When I on the Se site (I_Se) (site 5 of 5) in Mg3Cd3Se5Te (space group P3m1) (1 in 20) is calculated with r2SCAN meta-GGA, the lattice parameter along the a axis is 4.371 Å, the c-axis lattice parameter is 21.17 Å, the avg. dopant–NN distance (4 neighbors) is 2.971 Å and the ΔV/V (per-atom volumes) is 2.106 %. We ran HSE06 hybrid DFT on Co on the Cu site (Co_Cu) in Sr2Cu2HfSe5 (space group C2/m) (25% Co) and found that its lattice parameter along the a axis is 13.59 Å, its length of lattice vector b is 4.032 Å, its c-axis lattice parameter is 9.684 Å, its avg. dopant–NN distance (4 neighbors) is 2.448 Å and its ΔV/V (per-atom volumes) is -0.097 %. We ran r2SCAN meta-GGA on Ru on the As site (Ru_As) in Cu3AsS4 (space group P-43m) (1 in 4) and found that its lattice parameter along the a axis is 5.245 Å, its avg. dopant–NN distance (4 neighbors) is 2.229 Å and its ΔV/V (per-atom volumes) is -0.827 %. We ran r2SCAN meta-GGA on FeNi6 (space group R-3) and found that its lattice parameter along the a axis is 6.542 Å, its c-axis lattice parameter is 6.064 Å, its mass density is 9.043 g cm⁻³, its avg. NN distance r_NN is 2.453 Å and its shortest interatomic contact is 2.450 Å. When Mg12InSn3 (space group P4/mmm) is calculated with r2SCAN meta-GGA, the lattice parameter along the a axis is 4.458 Å and the c-axis lattice parameter is 17.83 Å. We ran r2SCAN meta-GGA on Ga7AlP3As5 (space group Cm) and found that its lattice parameter along the a axis is 13.10 Å, its length of lattice vector b is 3.953 Å and its c-axis lattice parameter is 13.68 Å. We ran r2SCAN meta-GGA on Pb on the In site (Pb_In) (site 2 of 2) in InGaSb2 (space group R3m) (1 in 8) and found that its lattice parameter along the a axis is 4.500 Å, its c-axis lattice parameter is 44.41 Å, its avg. dopant–NN distance (4 neighbors) is 2.926 Å and its ΔV/V (per-atom volumes) is 1.323 %. When LaPSe (space group Pnma) is calculated with r2SCAN meta-GGA, the lattice parameter along the a axis is 7.651 Å, the length of lattice vector b is 3.906 Å and the c-axis lattice parameter is 9.787 Å.